DFT results

- orthorhombic Au₃Pd₂ (space group #63), spin-orbit: if heavy: the bands' velocities (r2SCAN, with PBEsol's spin-orbit correction) ħω_p (r2SCAN, incl. any SOC correction) 5.34 eV